DFT results

Within DFT (PBE), vacancy-ordered double perovskite cesium hexachlorogermanate [Fm-3m] is found to have a min. optical phonon freq. at Γ (imag. as negative) of 43.51 1/cm, a relative permittivity εr (electronic contribution, averaged over directions) of 2.731, a long-wavelength refractive index n∞ averaged over polarisation directions of 1.652 and a birefringence (ne − no) of 0.000. Measurements on Cs2GeCl6 (Fm-3m) find a refractive index of 1.68 (I1_1, at 589 nm).

α-diplatinum silicide ((001) plane strained biaxially by -0.5%) was studied in PET-OMAD-S (machine-learned potential), where its min. optical phonon freq. at Γ (imag. as negative) equals 156.1 1/cm.

A 2D sheet of GeSSe was studied in PET-OMAD-S (machine-learned potential), where its min. optical phonon freq. at Γ (imag. as negative) equals 142.8 1/cm.

GeSi7 [Pm] was studied in PET-OMat-S (machine-learned potential), where its min. optical phonon freq. at Γ (imag. as negative) equals 89.21 1/cm.

Within DFT (PBEsol), ordered YGa0.5In0.5N2 [R3m] (lattice parameters set to Y2ScInN4 values) is found to have a min. optical phonon freq. at Γ (imag. as negative) of -105.3 1/cm.

Al2InGa3N3As3 [P31m] was studied in MACE-MPA-0 (machine-learned potential), where its min. optical phonon freq. at Γ (imag. as negative) equals 77.42 1/cm.

tetragonal tungsten disilicide [I4/mmm] was studied in DFT (PBEsol), where its min. optical phonon freq. at Γ (imag. as negative) equals 263.6 1/cm.

Within DFT (PBE), Mg2CdPAs [P3m1] is found to have a min. optical phonon freq. at Γ (imag. as negative) of 105.9 1/cm.